Computed values

| formula | system | method | remark | E$_{bind}$ (> 0 if bound) relative to interstitial F 4.8 Å into amorphous SiO$_{2}$, E$_{F}$ at VBM (a-Hf$_{0.5}$Zr$_{0.5}$O$_{2}$) [eV] | energy to release F to an interstitial site 4.8 Å into amorphous SiO$_{2}$, Fermi level at mid-gap of amorphous Hf$_{0.5}$Zr$_{0.5}$O$_{2}$ [eV] |
|---|---|---|---|---|---|
| F-decorated O vacancy near the interface of amorphous Hf$_{0.5}$Zr$_{0.5}$O$_{2}$ on amorphous SiO$_{2}$ | in the amorphous Hf$_{0.5}$Zr$_{0.5}$O$_{2}$, 0.3 Å away from interface 1 | HSE06 | one site in one model; a lower structure may be missing; not checked against measurements | 3.46 | 3.46 |